compound & system & functional & calculated direct gap E$_{g}$,dir [eV] & E(ε) − E(0) [meV/atom] & mean biaxial stress (tension positive) [GPa] & lab value \\
\hline
hexagonal CdSe & +2% biaxial strain in the (10-10) plane & HSEsol & 1.318 & 5.212 & 1.511 & unstrained CdSe (hexagonal, P63mc): band gap 1.8 eV \\